{"formula": "cubic BaF2", "sg": "Fm-3m", "xc": "PET-OMAD-S (machine-learned potential)", "mean lattice thermal conductivity at 300 K [W/(m K)]": 5.609, "mean lattice thermal conductivity at 300 K with a single isotope of each element [W/(m K)]": 5.620, "expt.": "thermal conductivity 0.109 W/(cm K) (single crystal, 305 K)"}
{"formula": "Al3PSb2", "sg": "P3m1", "xc": "PET-OMAD-S (machine-learned potential)", "mean lattice thermal conductivity at 300 K [W/(m K)]": 21.37, "lattice thermal conductivity across the c axis at 300 K [W/(m K)]": 22.83, "lattice thermal conductivity along the c axis at 300 K [W/(m K)]": 18.46, "mean lattice thermal conductivity at 300 K with a single isotope of each element [W/(m K)]": 21.63}